DFT results

[DFT (PBEsol)] CdPb2SeTe2 (space group P-3m1): calculated ε(lowest unoccupied) − ε(highest occupied) = 0.053 eV
[HSE06 hybrid DFT] Y2Se2Te (space group Immm), P-on-Te substitution, 1 out of 7: calculated ε(lowest unoccupied) − ε(highest occupied) = 1.200 eV, total magnetic moment per cell = 1 μB, maximum local spin moment = 0.635 μB
[rVV10] palladium diselenide (PdSe2) (space group P21/c), Ag-on-Pd substitution, 1 out of 12: calculated ε(lowest unoccupied) − ε(highest occupied) = 0.000 eV
[vdW-DF-cx] LuGe2TaO8 (space group I-4), N substituting for O (site 2 of 2), 1 in 16: calculated ε(lowest unoccupied) − ε(highest occupied) = 0.878 eV
[HSE06 hybrid DFT] VSrO3 (space group P21/m): calculated ε(lowest unoccupied) − ε(highest occupied) = 2.509 eV, maximum local spin moment = 0.803 μB
[TASK] Al5Ga3P5As3 (space group Cm), neutral P-site vacancy (site 4 of 5), supercell of 32 atoms: calculated ε(lowest unoccupied) − ε(highest occupied) = 0.000 eV
[HSE06 hybrid DFT] Hg4Cd4S5Te3 (space group Pm), Bi-on-Te substitution (site 1 of 3), 1 out of 6: calculated ε(lowest unoccupied) − ε(highest occupied) = 0.000 eV
[DFT-LDA] β-indium monoselenide, Co-on-In substitution, 1 out of 16: calculated ε(lowest unoccupied) − ε(highest occupied) = 0.000 eV
[DFT (PBEsol)] Zr3GeO8 (space group I-42m), Re-on-Zr substitution (4-fold site), Re doping level: 16.7%: calculated ε(lowest unoccupied) − ε(highest occupied) = 0.520 eV
[DFT-LDA] Pb4SSe2Te (space group P2/m), neutral Pb-on-Te antisite defect, supercell of 32 atoms: calculated ε(lowest unoccupied) − ε(highest occupied) = 0.000 eV
[r2SCAN meta-GGA] MnLa4OSe6 (space group P63mc), Sr-on-La substitution (site 1 of 2), 1 out of 8 (remark: doubtful): calculated ε(lowest unoccupied) − ε(highest occupied) = 0.000 eV
[LC-ωPBE] MoSrF6 (space group P312): calculated ε(lowest unoccupied) − ε(highest occupied) = 8.566 eV, maximum local spin moment = 1.302 μB